Crystal & Space group & Theory & Result \\
\hline
Ag3Zn2Al3 & P-1 & DFT-r2SCAN & shear modulus G 29.5 GPa; Young's modulus (Y) 80.2 GPa; Poisson coefficient 0.36; mass per unit volume 6.98 g/cm^3; bulk modulus (K) 94.9 GPa; universal anisotropic index 1.6 \\
monoclinic La$_4$N$_2$Se$_2$S & C2/m & DFT-r2SCAN & B/G 2.20; v$_l$ 3.99 km/s; shear-wave speed c$_s$ 2.12 km/s; mean sound velocity v$_m$ 2.37 km/s; Debye temperature (Θ$_D$) 243 K; κ$_{min}$ 0.54 W/(m·K) \\
Co4Al & I4/m & DFT-r2SCAN & ε$_2$ at 0.5 eV excluding the intraband (Drude) term 49; ε$_2$ at 0.75 eV excluding the intraband (Drude) term 33; ε$_2$ at 1 eV excluding the intraband (Drude) term 26; ε$_2$ at 1.25 eV excluding the intraband (Drude) term 25; ε$_2$ at 1.5 eV excluding the intraband (Drude) term 23; ε$_2$ at 2 eV excluding the intraband (Drude) term 16 \\
B2 AuCd & - & DFT-r2SCAN & real permittivity ε′ at 633 nm -21; imaginary dielectric function ε$_2$(633 nm) 21 \\
tetragonal Nb$_5$W$_2$ & I4/mmm & DFT-r2SCAN & volume 17.3 Å^3/atom \\
monoclinic C$_7$H$_3$Li$_2$NO$_4$ & C2/c & r²SCAN+rVV10 & electron effective mass at 2° from [101] 2.4 m_e; electron effective mass along b 22 m_e; electron effective mass at 3° from [10$\bar{1}$] 35 m_e \\
tetragonal YIr$_2$Zn$_4$ & P4$_2$/mnm & DFT-r2SCAN & volume 16.4 Å^3/atom \\
hexagonal YbCuPb & P6$_3$/mmc & DFT-r2SCAN & worst-axis ρ$_{0λ}$ 19.8 ×10⁻¹⁶ Ω m² \\